* tetragonal Ti$_5$NiGa$_4$ (P4/mmm), (110) surface plane, 3.9 Å film: r²SCAN+rVV10 magnetic moment 0.5 μ_B/atom